With PBEsol, we obtain for orthorhombic In3GaP3As [Pmm2] (+1.2% biaxial strain in the (001) plane) a maximum first-shell bond length around indium of 2.615 angstrom and an out-of-plane strain ε_⊥ for the (001) orientation of -1.298 %.